First-principles data

OH-terminated amorphous InGaZnO$_4$ (6.9 OH nm⁻²), loss peak (mostly the antisymmetric C-H stretch of CH3 bonded to N; the higher in wavenumber of 2 such) in the infrared difference spectrum (after less before, reacting groups only, field normal to the surface, 20 cm-1 line width) of the step O-H* + O-SiMe2(NMe2)* → (O)2SiMe2* + HNMe2 (earlier: SiMe2(NMe2)2 binds at O-H and loses NMe2 as HNMe2), 1.2 nm² supercell by r²SCAN+rVV10 (remark: such values missed their lab check in r2SCAN+rVV10; one small patch, and a learned potential made the glass; the product may have lower forms) => harmonic normal-mode frequency 3110 cm^-1
(2×2)-O/Ru(0001) (0.25 ML, hcp hollow), surface Ru atom (bonded to O and 9 Ru, and to C of the adsorbate; 1.0 Å below the adsorbate-free surface's top heavy atom; one of 2 alike) beside reacted ZnEt2 (split into C2H5Zn (on Ru) and C2H5 (on Ru)), adsorbed at an areal density of 0.57/nm² by r²SCAN+rVV10 (remark: other products may be lower) => d(Ru–O) 2.05 Å, minimum bond distance r$_{min}$(Ru–Ru) 2.55 Å, longest Ru–Ru bond length 2.87 Å, length of the Ru-C bond to the adsorbed species 2.18 Å
Si-site Ni at the (131) twin boundary in the C54 phase of TiSi$_2$, in place of one silicon atom 1.4 Å off the boundary plane, one impurity atom per 0.73 nm², indexed with a < b < c by r2SCAN meta-GGA (remark: not checked against measurements) => energy change on moving the solute from a substitutional site in bulk TiSi$_2$ to the segregation site -0.72 eV
substitutional fluorine impurity (F_O) in amorphous In-Ga-Zn-O of composition In:Ga:Zn = 10:1:1, at an O site with original In–O bond lengths of 2.09, 2.15, 2.26 and 2.42 Å by HISS (remark: a learned potential made the glass; not checked against measurements; one site in one model) => Fermi level, counted upwards from the conduction band minimum, at which the ion takes two electrons and parts into a neutral O vacancy and a distant ion (charge +1) 0.43 eV
diffusion of the interstitial H along the coincidence interface of NiAl(110) with Ru(0001), 8:15 interface supercell, azimuthal rotation 30°, misfit strain of -0.2% and -2.2% taken up by Ru by r2SCAN meta-GGA (remark: this method missed its lab check; an idealized interface) => migration barrier along [001] 0.48 eV, migration barrier along [1$\bar{1}$0] 0.38 eV, lowest-direction migration energy relative to bulk -0.18 eV, migration barrier in the easiest direction minus the bulk's, plus the segregation energy -0.78 eV
the aqueous cleavage of the Si-O bond of Si(OH)2-O in the ring Si(OH)2O(SiH2O) (a cluster model of strained SiO2) by HF with HCl, 3 further explicit waters, etchant at 1 mol/L, its parts already together, associative path by PBE0-D3(BJ)/SMD//B3LYP-D4 (remark: this method missed its lab check; no saddle was found, so a constrained structure stands in for it; in ωB97M-V/SMD it lies below a neighboring minimum, so is no barrier from that side) => relative Gibbs energy of TS2 (Si-O cleavage and H transfer, 25 °C, separated reactants = 0) -23.7 kJ mol⁻¹
neutral Ge–Si bond hydrolysis in GeH$_2$(SiH$_3$)–SiH$_3$ (SiGe cluster model) in water, direct mechanism in pure water, no adduct, 2 extra explicit H2O, alternative to the lowest-energy path found by ωB97M-V/C-PCM//B3LYP-D4 (remark: this method missed its lab check; ωB97M-V's barriers for Ge and SiGe are far above those from measured etch rates) => effective activation Gibbs energy at 25 °C (maximum rise above the lowest preceding minimum, reactants included) 216.5 kJ mol⁻¹
hydroxylated bixbyite In2O3(111), with 3.4 bridging OH per nm², C atom (in CH4GaO; bonded to 3 H and Ga) of the adsorbed product of the step O-GaMe2* + H2O → O-GaMe(OH)* + CH4 (earlier: GaMe3 binds at O-H and loses Me as CH4), coverage 0.56 per nm² by PBEsol ΔSCF on r²SCAN+rVV10 geometries (remark: its lab check passed, but had no case like this; the product may have lower forms) => C 1s BE (vs. E$_{vac}$ of the adsorbate-free surface, one-point calibration to experiment) 288.50 eV
V_O–2H complex near the Al$_2$O$_3$/cation-terminated In$_{0.5}$Ga$_{0.5}$As(001) interface, 0.1 Å into the In$_{0.5}$Ga$_{0.5}$As from interface 1, its upper cation-terminated (001) face against Al$_2$O$_3$ by HSE06 hybrid DFT (remark: one site in one model; not checked against measurements) => binding energy (positive if bound) relative to 2 separate atoms of interstitial H 4.4 Å into the amorphous Al2O3 (Fermi level at the VBM of In0.5Ga0.5As) -2.39 eV, binding energy (positive if bound) relative to 2 separate atoms of interstitial H 4.4 Å into the amorphous Al2O3 (Fermi level at mid-gap of In0.5Ga0.5As) -2.39 eV, binding energy (positive if bound) relative to 2 separate atoms of interstitial H 4.4 Å into the amorphous Al2O3 (Fermi level at the CBM of In0.5Ga0.5As) -2.28 eV
clean ZrN(100) surface, ordered monolayer of the carboxylic acid C7H6O2 (R-COOH → RCOO* + ½ H2, R = phenyl), 1-molecule cell, 3.18 molecules/nm² by rev-vdW-DF2 => ⟨N$_{bonds}$⟩ (molecule–surface) 2 per molecule, mean molecule–substrate oxygen–zirconium bond distance 2.20 Å
reaction NiCp(NO)* → Ni(Cp)* + NO* on Al/Ni-terminated NiAl(110) precovered with 3.0 (Cp) per nm², 1.64 nm² surface supercell by rev-vdW-DF2 (remark: this method missed its lab check on clean surfaces' barriers) => barrier height from the adsorbed reactant to the transition state 0.91 eV
molybdenum (Im$\bar{3}$m), adsorbed P* on the (110) facet, (5 4 $\bar{1}$) vicinal slab, no reconstruction, steps ∥ [1$\bar{1}$1], terraces 11.5 Å across, 1 P/8.1 Å of step, mid-terrace adsorption with 4-fold bonding to terrace Mo by GGA-PBEsol (remark: converged only to about 0.04 eV) => change in work function (Φ − Φ$_{clean}$) 0.11 eV
CH$_3$N on η2-CuAl(001), Al/Cu termination, axes chosen so that b < c < a by rev-vdW-DF2 => net Bader charge of the adsorbate -1.45 e, ΔWF on adsorption, 1.23 nm² per adsorbate 0.07 eV, maximum harmonic vibrational wavenumber of the adsorbate 2950 cm^-1
amorphous In-Ga oxide (In:Ga = 1:2), O atom (bonded to 2 In and 2 Ga; to 2 In and 1 Ga without the defect; 2.61 Å from the defect) at interstitial H (charge -1; as H on metal; nearest metals In at 1.8 Å, Ga at 1.9 Å, Ga at 2.6 Å, In at 2.7 Å and Ga at 3.2 Å) by LAK on r²SCAN geometries (remark: such values missed their lab check; a learned potential made the glass; usually not the lowest form at this charge) => ¹⁷O quadrupole coupling C_Q (eQV_zz/h) 2.92 MHz
bare hexagonal La$_2$O$_3$(0001), ordered monolayer of the thiol C6H6S (R-SH → RS* + H*, R = phenyl, H* on a surface anion), 2-molecule cell, 3.74 molecules/nm² by rev-vdW-DF2 (remark: this kind of calculation missed its lab check; includes a rearrangement of the surface) => monolayer thickness d between the uppermost atoms of the uncoated substrate and of the molecules, neglecting H 5.6 Å
gaseous VOBr3, name: tribromooxovanadium by G0W0@ωB97X-D3(BJ)//ωB97X-D3(BJ) (remark: not checked against measurements) => binding energy of occupied level 7 counted down from the HOMO, degenerate levels counted once 14.4 eV, binding energy of occupied level 8 counted down from the HOMO, degenerate levels counted once 14.5 eV, binding energy of occupied level 9 counted down from the HOMO, degenerate levels counted once 24.5 eV, binding energy of occupied level 10 counted down from the HOMO, degenerate levels counted once 29.1 eV
amorphous form of AlOF, ligand transfer F* + Al(C2H5)3 → C2H5* + AlF(C2H5)2, which hands C2H5 to a top Al atom (originally bonded to 4 F and 2 O), surface unit cell of 1.39 nm² by ωB97M-V//r²SCAN+rVV10 (remark: r2SCAN+rVV10 missed its lab check on barriers; a higher saddle may lie on the way; a lower path may exist; one site of one small amorphous model; the saddle may be that of another motion; the starting site has a lower form) => activation energy from the adsorbed state 1.38 eV, energy of the transition state relative to the isolated reactants -0.05 eV, reverse barrier height referenced to the adsorbed products 1.39 eV
OH on Se's site in free-standing monolayer SnSe (puckered) by r²SCAN+rVV10+SOC (remark: an unsure charge correction; such values missed their lab check) => (−/2−) CTL above the VBM 1.84 eV, (−/2−) CTL below the CBM -0.54 eV, (-1/-2) charge transition level relative to the vacuum level -2.80 eV
COOH on rhodium(111) with a Me-amd precoverage of 2.5 per nm², 1.57 nm² cell, Me-amd: N,N'-dimethylacetamidinate by optB88-vdW//rev-vdW-DF2 (remark: the same calculation in rev-vdW-DF2 missed its lab check on clean surfaces; the clean surface's cell may differ in width) => change in adsorbate binding energy from the clean surface (positive = weakened, negative = strengthened) -0.34 eV
copper (Fm$\bar{3}$m), Mn_Cu–Ti_Cu defect pair, periodic simulation cell of 108 sites by RPBE on rescaled r²SCAN geometries (remark: the same calculation in r2SCAN missed its lab check on indium's pairs in Cu and Ag) => maximum binding energy among the configurations examined (attraction positive) 0.044 eV
amorphous oxide with a metal composition of In:Ga:Zn = 5:1:6, O atom (bonded to 3 In and 1 Ga at 1.87 to 2.43 Å), defect-free, melt-quenched sample 7 by r2SCAN meta-GGA (remark: such values missed their lab check; a learned potential made the glass) => ¹⁷O quadrupole coupling C_Q (eQV_zz/h) -3.72 MHz, η (EFG) 0.69
antiparallel bilayer of CdI2-type ZnI2 with its upper layer shifted 1/6 of the cell's long diagonal from AbC CbA stacking, sites lettered from the bottom, anions in capitals, AbC AcB is at 1/3 by r²SCAN+rVV10 (remark: not checked against measurements) => energy measured from that of the AbC AcB stacking sequence 40.82 meV per unit cell, interlayer distance between facing atomic planes 3.925 Å, Δφ (electrostatic potential in vacuum, above minus below) 1.7 mV
amorphous oxide with a metal composition of In:Ga:Zn = 5:1:3, In atom (bonded to 5 O; 3.03 Å from the defect) at an O vacancy holding two H (charge 0; as two H on metals; the missing O was bonded to 2 In and 2 Zn; nearest metals In at 2.1 Å, Zn at 2.3 Å, In at 2.4 Å, Zn at 2.6 Å and Zn at 3.7 Å) by r2SCAN meta-GGA (remark: such values missed their lab check, which had only other elements; a learned potential made the glass) => nuclear quadrupole interaction constant C_Q(¹¹⁵In) 252 MHz, η (EFG) 0.34
SiMe2(NMe2)2 adsorbed on bare GaAs(110), coverage 0.74 × 10¹⁴ cm⁻², molecular state by r²SCAN+rVV10 => slab deformation energy 0.46 eV, molecular deformation energy on adsorption 0.40 eV, interaction energy between the distorted adsorbate and distorted surface -1.97 eV, nonlocal vdW term of the adsorption energy -0.57 eV
short-circuited TaC(111)/Zn$_{0.67}$Mg$_{0.33}$O(0001)/TaC(111) capacitor with a wurtzite film and C-terminated electrodes, interface with P oriented away from the electrode, 8 cation planes in the film, ordered zigzag chains of minority cations, film's in-plane lattice imposed on NaCl-type TaC, abrupt monodomain model by r²SCAN+rVV10 (remark: not checked against measurements) => number of contacts per unit area between film O and electrode C atoms 11.0 per nm², minimum d(O–C) across the interface (film O, electrode C) 1.51 Å, interatomic distance averaged over O(film)···C(electrode) contacts 1.51 Å, number of contacts per unit area between film Mg and electrode C atoms 7.3 per nm², minimum d(Mg–C) across the interface (film Mg, electrode C) 2.60 Å, interatomic distance averaged over Mg(film)···C(electrode) contacts 2.60 Å
Si(110), with one H on each top Si atom, etch step (*Si)(*SiH)2Si• + COF2(g) → (*Si)(*SiH)2SiF + COF(g) (the dangling bond taking F from COF2), 1.25 nm² cell by transition-state theory on HSE06-D3(BJ)//r²SCAN+rVV10 (remark: this method missed its lab check on barriers; semilocal DFT tends to lower or remove radicals' barriers) => common logarithm of the rate in s⁻¹ per empty site for crossing the barrier from the gas at 1 Torr and 25 °C -18.0, common logarithm of the rate in s⁻¹ per empty site for crossing the barrier from the gas at 1 Torr and 250 °C -9.1, common logarithm of the rate in s⁻¹ per empty site for crossing the barrier from the gas at 1 Torr and 600 °C -4.1, log10(k/s⁻¹) for barrier crossing from the adsorbed state at 25 °C -10.2, log10(k/s⁻¹) for barrier crossing from the adsorbed state at 250 °C -0.4
MgO (Fm-3m), B on Mg's site next to F on O's site, charge 0, Cs symmetry, atom: the defect's B, with 2 O and 3 Mg as neighbours by r2SCAN meta-GGA => Einstein frequency along the stiffest axis (all other atoms fixed) 841 cm^-1, single-atom vibrational frequency along the axis of intermediate stiffness with all other atoms frozen 640 cm^-1, Einstein wavenumber along the softest principal axis (all other atoms fixed) 439 cm^-1
InAlP$_2$ (P-4m2) containing 1.4×10²¹ Si atoms/cm³ in place of 12.5% of the Al atoms, periodically doped ordered alloy, neutral impurities, r2SCAN cell parameters from before doping, excluding SOC by LAK on r²SCAN geometries (remark: not checked against measurements; the Fermi level is uncertain; the sampled k-points may miss some valleys) => Fermi level relative to the conduction band minimum 0.268 eV
In-Ga-O in the amorphous phase (In:Ga at. ratio 3:1), O atom (bonded to 4 In; 2.35 Å from the defect) at an O vacancy (charge +2; the missing O was bonded to 3 In and 1 Ga; nearest metals In at 2.1 Å, In at 2.2 Å, In at 2.6 Å, Ga at 2.6 Å and In at 3.6 Å) by HSE06 on r²SCAN geometries (remark: such values missed their lab check; a learned potential made the glass) => ¹⁷O quadrupole coupling C_Q (eQV_zz/h) -1.28 MHz
aqueous cleavage of the Si-O bond of Si(OH)2-O in the ring Si(OH)2O(SiH2O)4 (a cluster model of SiO2) by HF2⁻ with NH4⁺, 3 additional explicit water molecules, 1 M preassociated etchant, associative pathway by B3LYP-D4/C-PCM (remark: this method missed its lab check) => Gibbs free energy rise ΔG (25 °C, between the two barrier-defining points of ωB97M-V) 46.5 kJ mol⁻¹
Ga-Zn-O in the amorphous phase (Ga:Zn at. ratio 2:1), metal with a share of the trapped electrons at an O vacancy holding one H (charge -1; with two electrons trapped on metals) by r²SCAN ΔSCF (remark: not checked against measurements; a learned potential made the glass; without the cell's charged background, about 0.2 eV higher per unit of positive charge; some sites may ionize in a larger cell; some sites include a lasting rearrangement of the glass) => average Zn 2p binding energy shift for 11 sites occupied by Zn, with respect to the Zn average in the defect-free film -0.10 eV, lowest Zn 2p binding energy shift among 11 Zn sites with respect to the Zn average in the defect-free film -0.66 eV, E$_b$(Zn 2p, highest of 11 Zn sites) − E$_b$(Zn 2p, defect-free film mean) 0.32 eV
atomic iodine on the Si-terminated (011) surface of IrSi (lattice axes b < a < c), precovered with 2.5 CH$_2$CHCH$_2$ per nm², 1.57 nm² surface supercell by rev-vdW-DF2 => net Bader charge of the adsorbate -0.14 e, adsorbate-induced work function change 0.01 eV, maximum harmonic vibrational wavenumber of the adsorbate 116 cm^-1